Computed values

[r²SCAN+rVV10] hydrogenated amorphous silicon carbonitride (SiCN:H) with 39% H (modelled as Si36N22C28H54), reaction Si-CH3 + HBr → Si-Br + CH4 of one molecule with one Si-CH3 bond, at one 1.86 Å bond picked as typical, with the attacked Si bonded to 2 N and 2 C, and the leaving C to 3 H and 1 Si at angles of 110°, 111° and 112° to the bond (remark: this method missed its lab check on reaction energies; the glass is a bond-switching model): free energy of reaction (each gas at 1 bar, with the by-product removed to the gas, 25 °C) = -1.09 eV, free energy of reaction (each gas at 1 bar, with the by-product removed to the gas, 400 °C) = -1.04 eV, free energy of reaction (each gas at 1 bar, with the by-product removed to the gas, 900 °C) = -0.94 eV